DFT results

In the lab, unstrained AlAs (F-43m) shows a band gap of 2.17 eV (298 K). zinc-blende AlAs (F-43m) (+4.5% shear strain between [110] and [001]) was studied in PBEsol, where its theoretical electronic band gap equals 1.09 eV.

Measurements on unstrained GeFe2O4 (spinel, Fd-3m) find an optical gap of 2.3 eV (single crystal, approximate, optical absorption edge). brunogeierite (GeFe2O4) (under biaxial strain of +2.4% in the (110) plane, other dimensions fixed) was studied in r2SCAN, where its theoretical electronic band gap equals 0.00 eV.

AlGaAs2 (P-4m2) (on the lattice of AlGaP2) was studied in GW (G0W0 from PBE), where its theoretical electronic band gap equals 1.86 eV.

An ultrathin sheet of WMoO6 was studied in HSE06, where its theoretical electronic band gap equals 1.19 eV.

MnFeNi (I4mm) (+2.25% strain along [001], no Poisson relaxation) was studied in PBE (remark: not the ground state), where its theoretical electronic band gap equals 0.00 eV.

Within HSE06@PBE, B3PAs2 (Imm2) (+2.4% biaxial strain parallel to (100)) is found to have a theoretical electronic band gap of 1.63 eV.

Experimentally, CaTa2O6 (phase not stated) has a band gap of 4.0 eV. Within r2SCAN, CaTa2O6 (P42/mnm) is found to have a theoretical electronic band gap of 3.11 eV.

Within PBE0, Cs2MnS2 (Ibam) (remark: not the ground state) is found to have a theoretical electronic band gap of 3.71 eV.

In the lab, unstrained InGaP2 (phase not stated) shows a band gap of 1.86 eV (lattice-matched to GaAs; varies with ordering). Within GW (G0W0 from LDA), InGaP2 (P3m1) (-2.4% biaxial strain in the (0001) plane) is found to have a theoretical electronic band gap of 1.46 eV.

Within HSE06@PBE, pyrite-type CdSe2 (+2% biaxial strain parallel to (001)) is found to have a theoretical electronic band gap of 1.40 eV.

WMoSe2Te2 (P3m1) was studied in GW (G0W0 from PBE) (remark: doubtful: the k-points may have missed a band edge, or a crossing of bands), where its theoretical electronic band gap equals 0.95 eV.

Within r2SCAN+D3(BJ), Mg2GeSiO6 (R3) (under biaxial strain of -3.6% in the (0001) plane, other dimensions fixed) is found to have a theoretical electronic band gap of 6.35 eV.

Pt8In2As (P4/mmm) was studied in PW91, where its theoretical electronic band gap equals 0.00 eV.

FeRhNi2 (P3m1) was studied in r2SCAN, where its theoretical electronic band gap equals 0.00 eV.

Sn7SSe3Te3 (Cm) was studied in mBJ, where its theoretical electronic band gap equals 0.20 eV.

Within HSE06@PBE, BaSrHf2O6 (P4/mmm) (P4/mmm order with 33% unlike pairs) is found to have a theoretical electronic band gap of 5.45 eV.

Within HSE06@PBE, an ultrathin sheet of Cd2ZnCl6 (using the Mg2ZnCl6 cell parameters) is found to have a theoretical electronic band gap of 5.41 eV.

SrAl2ZrO6 (P4/mmm) was studied in LDA, where its theoretical electronic band gap equals 1.76 eV.

Within PBE0@PBE, HfSSe (R3m) is found to have a theoretical electronic band gap of 1.68 eV.

barium monoferrite (BaFe2S4) was studied in AM05, where its theoretical electronic band gap equals 0.41 eV.

SnSi2Ge3 (Imm2) was studied in GLLB-SC, where its theoretical electronic band gap equals 0.53 eV.

Within HSE06@PBE, a sheet of SrBrI is found to have a theoretical electronic band gap of 5.49 eV.

Within optB88-vdW, GeScInSe4 (I-4m2) (-2% uniaxial strain along [001]) is found to have a theoretical electronic band gap of 0.00 eV.

MnZn (Pm-3m) (on the lattice of AgZn) was studied in r2SCAN, where its theoretical electronic band gap equals 0.00 eV.

Within r2SCAN, SnGe (I-4m2) is found to have a theoretical electronic band gap of 0.00 eV.

Within HSE06@PBE, Ag2TaNbO6 (C2) is found to have a theoretical electronic band gap of 3.15 eV.

Within r2SCAN, Ge3Si5 (Amm2) is found to have a theoretical electronic band gap of 0.57 eV.

copper indium oxide (P3m1) (-1.5% biaxial strain parallel to (0001)) was studied in PBEsol+U, where its theoretical electronic band gap equals 0.00 eV.

Within PBEsol, TaNbW2Si8 (Cmm2) (Cmm2 order with 50% unlike pairs) is found to have a theoretical electronic band gap of 0.00 eV.

Within PBEsol0, Si3H (P-3m1) (-2% biaxial strain parallel to (0001)) is found to have a theoretical electronic band gap of 2.20 eV.

Sn2SiGeO8 (Immm) (-1.5% biaxial strain in the (001) plane) was studied in PBE, where its theoretical electronic band gap equals 1.65 eV.

Experimentally, unstrained Ag (Fm-3m) has a band gap of 0 eV (a metal, no gap). Within vdW-DF-cx, dhcp metallic silver (+2.4% biaxial strain parallel to (0001)) is found to have a theoretical electronic band gap of 0.00 eV.